Calculated properties

crystal	space group	functional	result
Mg4Pd5Sn4	R3m	r2SCAN	interband imaginary permittivity ε″ at 3 eV 5.9; interband imaginary permittivity ε″ at 5 eV 5.5
TiNbFeCo	F-43m	r2SCAN	interband imaginary permittivity ε″ at 3 eV 22; interband imaginary permittivity ε″ at 5 eV 12
Zr12RhIn3	P4/mmm	r2SCAN	interband imaginary permittivity ε″ at 0.5 eV 103; interband imaginary permittivity ε″ at 0.75 eV 69; interband imaginary permittivity ε″ at 1 eV 52; interband imaginary permittivity ε″ at 1.25 eV 37; interband imaginary permittivity ε″ at 1.5 eV 31; interband imaginary permittivity ε″ at 2 eV 23
PdAu2Al6	Immm	r2SCAN	interband imaginary permittivity ε″ at 0.5 eV 50; interband imaginary permittivity ε″ at 0.75 eV 18; interband imaginary permittivity ε″ at 1 eV 7.7; interband imaginary permittivity ε″ at 1.25 eV 4.1; interband imaginary permittivity ε″ at 1.5 eV 2.6; interband imaginary permittivity ε″ at 2 eV 1.4
TaPd2Au	Pmmm	r2SCAN	interband imaginary permittivity ε″ at 3 eV 16; interband imaginary permittivity ε″ at 5 eV 9.7
Mn6Ni16P7	Fm-3m	r2SCAN	interband imaginary permittivity ε″ at 0.5 eV 72; interband imaginary permittivity ε″ at 0.75 eV 60; interband imaginary permittivity ε″ at 1 eV 48; interband imaginary permittivity ε″ at 1.25 eV 36; interband imaginary permittivity ε″ at 1.5 eV 30; interband imaginary permittivity ε″ at 2 eV 21
SrCaZnGa	Amm2	r2SCAN	interband imaginary permittivity ε″ at 3 eV 5.8; interband imaginary permittivity ε″ at 5 eV 4.5
CrGa2	P4/mmm	r2SCAN	interband imaginary permittivity ε″ at 0.5 eV 15; interband imaginary permittivity ε″ at 0.75 eV 8.1; interband imaginary permittivity ε″ at 1 eV 8.8; interband imaginary permittivity ε″ at 1.25 eV 9.1; interband imaginary permittivity ε″ at 1.5 eV 8.7; interband imaginary permittivity ε″ at 2 eV 21
U2Co3Si	P63/mmc	r2SCAN	interband imaginary permittivity ε″ at 3 eV 22; interband imaginary permittivity ε″ at 5 eV 12
Pd2HfSb	P63/mmc	r2SCAN	interband imaginary permittivity ε″ at 3 eV 15; interband imaginary permittivity ε″ at 5 eV 8.4
MgRh3In2	Cmmm	r2SCAN	interband imaginary permittivity ε″ at 3 eV 10; interband imaginary permittivity ε″ at 5 eV 8.4
BaCo2N2	I4/mcm	r2SCAN	interband imaginary permittivity ε″ at 0.5 eV 3.4; interband imaginary permittivity ε″ at 0.75 eV 17; interband imaginary permittivity ε″ at 1 eV 22; interband imaginary permittivity ε″ at 1.25 eV 23; interband imaginary permittivity ε″ at 1.5 eV 20; interband imaginary permittivity ε″ at 2 eV 15
MgPt2Cu	I4/mmm	r2SCAN	interband imaginary permittivity ε″ at 3 eV 11; interband imaginary permittivity ε″ at 5 eV 5.9
Bi	Im-3m	r²SCAN+rVV10	interband imaginary permittivity ε″ at 0.5 eV 11; interband imaginary permittivity ε″ at 0.75 eV 15; interband imaginary permittivity ε″ at 1 eV 24; interband imaginary permittivity ε″ at 1.25 eV 24; interband imaginary permittivity ε″ at 1.5 eV 18; interband imaginary permittivity ε″ at 2 eV 18
Ta8NbW2	C2/m	r2SCAN	interband imaginary permittivity ε″ at 3 eV 17; interband imaginary permittivity ε″ at 5 eV 17
RuGa6	Cmcm	r2SCAN	interband imaginary permittivity ε″ at 0.5 eV 52; interband imaginary permittivity ε″ at 0.75 eV 49; interband imaginary permittivity ε″ at 1 eV 45; interband imaginary permittivity ε″ at 1.25 eV 39; interband imaginary permittivity ε″ at 1.5 eV 42; interband imaginary permittivity ε″ at 2 eV 41